At the r²SCAN level, the (510) surface of Pd3Au7 [C2/m] shows a surface energy of 1.09 J/m². At the r²SCAN level, the (10-11) colquiriite-type LiCaCoF₆ surface (spin-paired calculation) (remark: may be polar) shows a surface energy of 0.78 J/m². At the r²SCAN+rVV10 level, the (001) surface of Rb6Au2Se [Immm] shows a surface energy of 0.22 J/m². At the r²SCAN level, the (20-21) Ge1 Pd1 Ti1 surface [P-62m] (remark: perhaps lowered by a distortion) shows a surface energy of 1.62 J/m².